DFT results

HSE06 ΔSCF on r2SCAN geometries gives a $\mathrm{Na_{Zn}}$ center in wurtzite zinc(II) oxide in No. 186 (charge -1, atom: Zn with 4 O at 1.91 to 1.99 Å, 3.2 Å from the defect) (remark: such values missed their lab check, which had only other elements) a Zn 2p core-level binding energy shift from the defect-free crystal of -0.55 eV. ωB97X-D3(BJ) gives gaseous AlH2(OMe)⁺ (doublet, cation of: dihydrido(methoxo)aluminium) a zero-point vibrational energy (ZPVE) of 1.405 eV, a smallest harmonic wavenumber of 79 cm⁻¹ and an ω$_{max}$ (harmonic) of 3187 cm⁻¹. HSE06 (relaxed in HSE06) predicts that oxygen vacancy in amorphous In–Zn–O (In:Zn = 2:1) (structure 5, 168 atoms per cell, E$_{F}$ = E$_{C}$, μ = ½E(O$_{2}$)) (remark: a learned potential made the glass; not checked against measurements; corrected for the glass's own relaxation) has a site-minimum formation energy, charge +2 of 1.28 eV. binary-encounter-Bethe (BEB) theory on Hartree-Fock orbitals with an ωB97M-V threshold predicts that gaseous HCHO (name: formaldehyde) (remark: not checked against measurements) has a Maxwellian EII rate coefficient at kT_e = 2 eV of 5.3e-17 m³/s, a Maxwellian EII rate coefficient at kT_e = 3 eV of 4.9e-16 m³/s, a Maxwellian EII rate coefficient at kT_e = 5 eV of 3.6e-15 m³/s and a Maxwellian EII rate coefficient at kT_e = 10 eV of 2.1e-14 m³/s. optB88-vdW//r2SCAN+rVV10 gives the reaction [C2H3O2]* + MoO2Cl2 → Cl* + [C2H3O2]MoO2Cl* at a full inhibitor layer of acetic acid (bound by AcOH → C2H3O2* + ½ H2; 7.6 per nm²) on bare Ru(0001) (1.57 nm² cell) (remark: not checked against measurements; a lower path may exist; an unconfirmed saddle; the adsorbed precursor is ionized, so this holds only at about one per cell) a reaction barrier from the adsorbed state of 1.72 eV. r2SCAN+rVV10 predicts that AlHMe2 adsorbed on bare Rh(111) (molecularly adsorbed at 1.01 per nm²) (remark: at best metastable, as a reacted form is lower in r2SCAN+rVV10) has a length of the shortest adsorbate-to-surface Al-Rh bond of 2.45 Å, a length of the shortest adsorbate-to-surface C-Rh bond of 2.15 Å, a largest-magnitude change in Al-C bond length on adsorption (signed) of 0.338 Å, a largest-magnitude change in C-H bond length on adsorption (signed) of 0.014 Å and a largest-magnitude change in Al-H bond length on adsorption (signed) of -0.010 Å. DFT (r2SCAN) predicts that an O atom (bonded to 4 In; 3.25 Å from the defect) at an O vacancy holding one H (charge +1; as H on metal; the missing O was bonded to 3 In and 1 Zn; nearest metals Zn at 1.9 Å, In at 2.1 Å, In at 2.2 Å, In at 2.4 Å and In at 3.6 Å) in amorphous oxide with a metal composition of In:Ga:Zn = 4:1:1 (remark: not checked against measurements; a learned potential made the glass; without the cell's charged background, about 0.2 eV higher per unit of positive charge; with the core hole its sign may differ) has a ΔE$_{B}$(O 1s, initial state) with respect to the pristine-film O average of 0.51 eV and an initial-state O 1s core-level shift (CLS) from the same atom's binding energy in the pristine structure of 0.07 eV. a mean-field microkinetic model on r2SCAN+rVV10//rev-vdW-DF2 (worse than guessing on published processes) predicts that thermal atomic layer deposition of iridium on Ir(111) with Ir(acac)(CO)$_{2}$ followed by O$_{2}$ and then H$_{2}$ (doses: 10 Pa for 2 s then 100 Pa for 10 s then 100 Pa for 10 s, with 5 s purges, acac: acetylacetonate) (remark: this model missed its lab check; the model has no sink for the precursor's carbon, so any that stays limits growth; no sign that the precursor is stable) has an upper temperature limit of the ALD window (scanned from 50 to 400 °C) of 350 °C. PBEsol on r2SCAN geometries gives W on Ti's site in TiAlN2 in I41/amd (an ordered alloy) (remark: not checked against measurements) a solution energy of W relative to bulk W and bulk Ti of 3.12 eV. r2SCAN+rVV10 gives Li/Hf co-substituted wurtzite AlN with cation-site fractions of 8.33% Li and 16.7% Hf (relaxed lattice parameters and positions (zero stress), one Al$_{36}$Hf$_{8}$Li$_{4}$N$_{48}$ SQS, no configurational averaging) an effective coordination number around N of 3.8 and an average first-shell bond length of N of 1.924 Å. optB88-vdW//r2SCAN+rVV10 gives the reaction [C2H3O2]* + Ru(EtCp)2 → EtCp* + [C2H3O2]Ru(EtCp) (Ru(EtCp)2 = bis(ethylcyclopentadienyl)ruthenium) at a full inhibitor layer of acetic acid (bound by AcOH + OH* → C2H3O2* + H2O; 3.4 per nm²) on amorphous SiO$_{2}$ surface bearing 4.1 OH groups per nm² (lateral cell area: 1.45 nm²) (remark: not checked against measurements; from a constrained structure, not a true saddle; one patch of a glass that a learned potential made; the slab has a lower form) an E$_{TS}$ − E(separated reactants) of 1.75 eV and a reaction barrier from the adsorbed state of 2.89 eV. hybrid DFT (HSE06) gives O interstitial in an amorphous In-Ga mixed oxide (In:Ga = 1:2 by moles of metal) (at a site where it rests at charge 0 as a peroxide ion, with O bonded to Ga at 1.90 Å, Ga at 1.97 Å, and O bonded to In at 2.15 Å, In at 2.26 Å) (remark: a learned potential made the glass; not checked against measurements, and a related check on crystals missed; one site in one model) a charge-state transition level (2-/0) referenced to the VBM of 1.71 eV.